Calculated properties

Q: What does r2SCAN+D3(BJ) give for BaCaBiTaO6 [R3]?
A: The static εr is 37.

Q: What does r2SCAN give for MgScCoNi3 [R3m]?
A: The DOS within ~0.4 eV of EF is 0.637 states/eV per atom, the near-EF spin polarization is -30.76 %, the Γ-point frequency of the computational cell's topmost phonon branch is 338.5 cm⁻¹, the max. atomic spin moment ms is 1.668 μB and the energy of mixing ΔE_mix (reference states: MgScNi4 and MgScCo4, both in space group F-43m) is 18.21 meV per atom.

Task: estimate the SevenNet-l3i5 (machine-learned potential) result for Y2Pt6B [Fm-3m] (remark: doubtful: the cell is unstable against strain in DFT).
Answer: Voigt–Reuss–Hill shear modulus 31.11 GPa, Young's modulus E in the Hill approximation 88.25 GPa, single-crystal elastic constant C11 237.9 GPa, single-crystal elastic constant C12 150.9 GPa, single-crystal elastic constant C44 24.80 GPa and ν (Hill average) 0.418

Q: What does PBEsol give for Cu2ZnGeS2Te2 [Fmm2] (at 4 GPa)?
A: The volume is 21 Å^3/atom.

Q: What does r2SCAN give for zinc-blende BeS (-1% axial strain in the [110] direction)?
A: The strain energy per atom is 0.840 meV per atom and the σ_uniaxial (tensile > 0) is -1.795 GPa.

Q: What does r2SCAN give for LaPd2GeSi [I4mm] (remark: without LO-TO splitting)?
A: The highest phonon wavenumber at q = 0 (without LO–TO splitting) is 315 cm⁻¹.

Q: What does r2SCAN+SOC give for Sc2HfN3 [P-3m1]?
A: The formation energy from the elements is -2.2 eV/atom.

Task: estimate the HSE06 result for CaAc2O4 [I4/mmm] (remark: without LO-TO splitting).
Answer: highest phonon wavenumber at q = 0 (without LO–TO splitting) 642 cm⁻¹

Q: What does Stillinger-Weber (force field) give for zinc-blende CdS [F-43m] (+6.75% shear strain between [001] and [110])?
A: The strain energy per atom is 16.42 meV per atom and the shear stress component is 3.131 GPa.

Q: What does HSE06 give for Sc2YAl2N5 [R3m] (+3% equibiaxial strain in (0001))?
A: The lattice strain Δd/d0 of the (0001) planes is -1.093 %.

Task: estimate the HSE06 result for MoCu6Zn [P4/mmm].
Answer: incompressibility 140 GPa

Q: What does PBEsol give for La2Ga2Te3Se [Pm]?
A: The incompressibility is 58 GPa.

Task: estimate the PBEsol result for SrZrP2O8 [C2/m].
Answer: computed band gap 4.1 eV

Q: What does r2SCAN give for BaSrCa2O2Se2 [P3m1] (remark: without LO-TO splitting)?
A: The highest phonon wavenumber at q = 0 (without LO–TO splitting) is 553 cm⁻¹.

Task: estimate the r2SCAN+SOC result for AuIn3As2Te2 [P-4m2] ([110], [001] shear strain component = +2.25%).
Answer: strain energy per atom 1.352 meV per atom and shear stress component 0.626 GPa

Q: What does r2SCAN give for RuPb2 [I4/mcm]?
A: The volume is 22 Å^3/atom.